Computed values

When substitutional As at the SiO₂/Si(110) interface, Si site, graded interface model (at a coverage of 1.59 × 10¹⁴ atoms cm⁻²) is calculated with DFT-r2SCAN (remark: another sort of site lies lower; a nearly equal site gives another shift; energies inside the oxide are probably several eV too high; an idealized interface; this method failed its lab check), the substitutional impurity energy on the silicon site in the bulk region of SiO₂, referenced to the principal interface site is 6.37 eV.

We ran DFT-r2SCAN on As in place of Si at the interface of ZrSi2(010) on Si(001) (1.69×10¹⁴ per cm²) (remark: the contact is strongly strained; an idealized interface; this method failed its lab check) and found that its energy on the substitutional site in the interior of Si relative to the main interface site is 0.64 eV, its substitutional impurity energy in the seventh atomic plane of silicon, referenced to the principal interface site is 0.61 eV, its dopant energy on the Si lattice site in the third Si atomic layer from the interface, relative to the primary interface site is 0.46 eV, its substitutional impurity energy in the second atomic plane of silicon, referenced to the principal interface site is 0.43 eV, its relative energy E_rel on a lattice site in the 1st atomic plane of Si (main interface site taken as zero) is 0.26 eV and its E_rel (Si site, ZrSi₂ atomic layer 2, main interface site = 0) is 0.00 eV.

We ran DFT-r2SCAN on Cl interstitial at the ScSi/Si interface with ScSi(010) ∥ Si(001) (at a coverage of 1.69 × 10¹⁴ atoms cm⁻²) (remark: another sort of site lies lower; a lone dopant may differ; an idealized interface; this method failed its lab check) and found that its energy change on moving from the main interface site to an interstitial site in the bulk of silicon is 1.79 eV, its E(interstitial at interface) − E(main interface site) is 0.00 eV, its energy change on moving from the main interface site to an interstitial site in the interior of ScSi is 0.12 eV and its substitutional impurity energy on the silicon site in the bulk region of ScSi, referenced to the principal interface site is -0.87 eV.

We ran DFT-r2SCAN on S substituting for Si at the Ti₅Si₃(0001)/Si(111) interface (at a coverage of 1.95 × 10¹⁴ atoms cm⁻²) (remark: another sort of site lies lower; the contact is strongly strained; a lone dopant may differ; an idealized interface; this method failed its lab check) and found that its energy on the substitutional site in the interior of Si relative to the main interface site is 3.08 eV, its relative energy ΔE (Si site, Si atomic layer 6, main interface site = 0) is 2.93 eV, its dopant energy on the Si lattice site in the third Si atomic layer from the interface, relative to the primary interface site is 2.24 eV, its relative energy E_rel on a lattice site in the 1st atomic plane of Si (main interface site taken as zero) is 0.96 eV, its energy on the Si site in the first atomic layer of Ti₅Si₃ relative to the main interface site is 0.81 eV and its E_rel (Si site, Ti₅Si₃ atomic layer 2, main interface site = 0) is 0.00 eV.

When S in place of As at the interface of Al0.5Ga0.5As on GaAs(001) (1.56×10¹⁴ per cm²) is calculated with DFT-r2SCAN, the substitutional impurity energy on the arsenic site in the bulk region of GaAs, referenced to the principal interface site is 0.17 eV, the energy at the As site in the seventh atomic layer of GaAs relative to the main interface site is 0.17 eV, the energy on the As site in the third GaAs atomic layer relative to the main interface site is 0.18 eV, the energy on the As site in the first atomic layer of GaAs relative to the main interface site is 0.08 eV, the E_rel (As site, Al₀.₅Ga₀.₅As atomic layer 2, main interface site = 0) is 0.00 eV and the substitutional impurity energy on the arsenic site in the bulk region of Al₀.₅Ga₀.₅As, referenced to the principal interface site is -0.01 eV.

When interfacial Mn occupying Al or Ga lattice sites in the AlN/GaN(0001) heterostructure (at a coverage of 2.85 × 10¹⁴ atoms cm⁻²) is calculated with DFT-r2SCAN (remark: a nearly equal site gives another shift), the substitutional impurity energy on the gallium site in the bulk region of GaN, referenced to the principal interface site is 0.03 eV, the E(Ga site, 5th atomic layer of GaN) − E(main interface site) is 0.03 eV, the energy on the Ga site in the third GaN atomic layer relative to the main interface site is 0.02 eV, the energy on the Ga site in the first atomic layer of GaN relative to the main interface site is 0.01 eV, the E_rel (Al site, AlN atomic layer 2, main interface site = 0) is 0.00 eV and the substitutional impurity energy on the aluminum site in the bulk region of AlN, referenced to the principal interface site is -0.03 eV.

We ran DFT-r2SCAN on type-B NiSi₂(111)/Si(111) interface with In substituted for Si (at a coverage of 1.95 × 10¹⁴ atoms cm⁻²) (remark: an idealized interface; this method failed its lab check) and found that its energy on the substitutional site in the interior of Si relative to the main interface site is 0.81 eV, its relative energy ΔE (Si site, Si atomic layer 6, main interface site = 0) is 0.81 eV, its dopant energy on the Si lattice site in the third Si atomic layer from the interface, relative to the primary interface site is 0.79 eV, its substitutional impurity energy in the second atomic plane of silicon, referenced to the principal interface site is 0.80 eV, its relative energy E_rel on a lattice site in the 1st atomic plane of Si (main interface site taken as zero) is 0.71 eV and its energy on the Si site in the first atomic layer of NiSi₂ relative to the main interface site is 0.00 eV.

When the Si₀.₇₅Ge₀.₂₅/Si(110) heterojunction with Na incorporated interstitially at the interface (at a coverage of 1.19 × 10¹⁴ atoms cm⁻²) is calculated with DFT-HSE06 (remark: the alloy is an ordered stand-in), the energy change on moving from the main interface site to an interstitial site in the bulk of silicon is 0.15 eV, the E(interstitial at interface) − E(main interface site) is 0.00 eV and the energy change on moving from the main interface site to an interstitial site in the interior of Si₀.₇₅Ge₀.₂₅ is -0.01 eV.

When Sn substituting for Si at the MoSi₂(110)/Si(001) interface (at a coverage of 1.12 × 10¹⁴ atoms cm⁻²) is calculated with DFT-r2SCAN (remark: an idealized interface; this method failed its lab check), the energy on the substitutional site in the interior of Si relative to the main interface site is 0.41 eV, the substitutional impurity energy in the seventh atomic plane of silicon, referenced to the principal interface site is 0.37 eV, the dopant energy on the Si lattice site in the third Si atomic layer from the interface, relative to the primary interface site is 0.07 eV, the substitutional impurity energy in the second atomic plane of silicon, referenced to the principal interface site is 0.09 eV, the relative energy E_rel on a lattice site in the 1st atomic plane of Si (main interface site taken as zero) is 0.00 eV and the substitutional impurity energy on the silicon site in the bulk region of MoSi₂, referenced to the principal interface site is 1.83 eV.

We ran DFT-HSE06 on interstitial fluorine at the C54 TiSi₂(010)/Si(001) interface (at a coverage of 1.35 × 10¹⁴ atoms cm⁻²) (remark: another sort of site lies lower; the contact is strongly strained; an idealized interface; the same calculation in r2SCAN failed its lab check) and found that its energy change on moving from the main interface site to an interstitial site in the bulk of silicon is 1.50 eV, its E(interstitial at interface) − E(main interface site) is 0.00 eV, its ΔE(X_Ti, interface) vs. main interface site is -0.73 eV and its relative energy of the interstitial in the interior of C54-TiSi₂ (main interface site = 0) is 2.28 eV.

We ran DFT-r2SCAN on substitutional B on the Al, Ga or In site at the In₀.₅Al₀.₅P/In₀.₅Ga₀.₅P(001) heterointerface (at a coverage of 1.55 × 10¹⁴ atoms cm⁻²) and found that its energy on the Al site in the first atomic layer of In₀.₅Al₀.₅P relative to the main interface site is 0.07 eV, its substitutional impurity energy on the indium site in the bulk region of In₀.₅Al₀.₅P, referenced to the principal interface site is 0.23 eV and its substitutional impurity energy on the aluminum site in the bulk region of In₀.₅Al₀.₅P, referenced to the principal interface site is 0.09 eV.

When P impurity on the Si site at the Al(001)/Si(001) interface (at a coverage of 1.69 × 10¹⁴ atoms cm⁻²) is calculated with DFT-HSE06 (remark: the contact is strongly strained; a lone dopant may differ; an idealized interface; the same calculation in r2SCAN failed its lab check), the energy on the substitutional site in the interior of Si relative to the main interface site is 1.57 eV, the dopant energy on the Si lattice site in the third Si atomic layer from the interface, relative to the primary interface site is 0.85 eV and the relative energy E_rel on a lattice site in the 1st atomic plane of Si (main interface site taken as zero) is 0.00 eV.